ordered Sn$_{0.5}$Ge$_{0.5}$ [P6$_3$mc, No. 186], [11$\bar{2}$0] axis strained uniaxially by -0.8% by PET-OMat-S (machine-learned potential) -> E$_{strain}$ 0.474 meV atom⁻¹, uniaxial stress (+ tensile, − compressive) -0.591 GPa
calcium zinc oxide CaZn$_3$O$_4$ [Amm2, No. 38], -1% equibiaxial strain in (010) by MACE-MPA-0+D3(BJ) (machine-learned potential) -> E$_{strain}$ 1.499 meV atom⁻¹, average in-plane stress (tensile positive) -1.731 GPa
ordered Hf$_{0.8}$Zr$_{0.2}$Se$_2$, 2D slab, both in-plane lattice constants changed by +1.2% by PBEsol -> E$_{strain}$ 2.848 meV atom⁻¹, average in-plane stress (tensile positive) 0.981 N/m
niobium vanadium nitride NbVN$_2$ [P3m1, No. 156], [1$\bar{1}$00] axis strained uniaxially by -1% by PET-MAD-S 1.6 (machine-learned potential) -> E$_{strain}$ 0.533 meV atom⁻¹, uniaxial stress (+ tensile, − compressive) -1.434 GPa
scheelite-type samarium arsenate, [100] axis strained uniaxially by -1.2% by MACE-MPA-0 (machine-learned potential) -> E$_{strain}$ 0.856 meV atom⁻¹, uniaxial stress (+ tensile, − compressive) -1.767 GPa
intermetallic In$_5$Bi$_3$ [I4/mcm, No. 140], [110] axis strained uniaxially by -1.5% by SevenNet-0 (machine-learned potential) -> E$_{strain}$ 0.174 meV atom⁻¹, uniaxial stress (+ tensile, − compressive) -0.123 GPa
Bi$_3$SbS$_3$Te$_3$, 2D slab, both in-plane lattice constants changed by +1% by MACE-MPA-0 (machine-learned potential) -> E$_{strain}$ 1.302 meV atom⁻¹, average in-plane stress (tensile positive) 0.656 N/m
Ge$_3$Si$_3$P$_4$As$_2$, 2D slab, both in-plane lattice constants changed by +4% by PBEsol -> E$_{strain}$ 28.70 meV atom⁻¹, average in-plane stress (tensile positive) 3.413 N/m
Rb2WO4 [C2/m], +0.75% biaxial strain in the (001) plane by PET-MAD-S 1.6+D3(BJ) (machine-learned potential) -> E$_{strain}$ 0.444 meV atom⁻¹, average in-plane stress (tensile positive) 0.464 GPa
Mg3CdO4 [Pm-3m], +2% biaxial strain in the (110) plane, other dimensions held by PBEsol -> E$_{strain}$ 8.894 meV atom⁻¹, average in-plane stress (tensile positive) 6.773 GPa
rock-salt titanium nitride, -1% equibiaxial strain in (110) by GFN1-xTB (tight binding) -> E$_{strain}$ 2.067 meV atom⁻¹, average in-plane stress (tensile positive) -3.972 GPa
TiMoCoAl [Pmmm], +1.5% biaxial strain in the (010) plane by PET-OMat-S (machine-learned potential) -> E$_{strain}$ 4.907 meV atom⁻¹, average in-plane stress (tensile positive) 3.720 GPa